Simulation summary

Compound; Symmetry; Functional; Remark; Formation energy [eV per atom]
orthorhombic K2PO3F; Pnma, orthorhombic; LAK; doubtful: it includes the strain energy of another functional's geometry; -2.67